First-principles data

elementary step WOF4* + H* → WOF3* + HF* on W(110); rev-vdW-DF2 (remark: the saddle is only one stage's, and another may be higher; a lower path, on which other bonds change too, may exist; DFT didn't follow the whole path); length of the breaking W-F bond in the transition state 2.18 angstrom; dTS(F-H), forming bond 1.16 angstrom; TS imaginary mode frequency with a frozen slab (absolute value) 792 cm^-1; q_Bader(ads) at the TS -1.72 e; ZPE correction to Ea,fwd -0.08 eV
the reaction WF5* → WF4* + F* on Si-terminated tetragonal WSi2(112); rev-vdW-DF2 (remark: further bonds break past the saddle); length of the breaking W-F bond in the transition state 2.63 angstrom; TS imaginary mode frequency with a frozen slab (absolute value) 78 cm^-1; q_Bader(ads) at the TS -1.55 e; ZPE correction to Ea,fwd -0.02 eV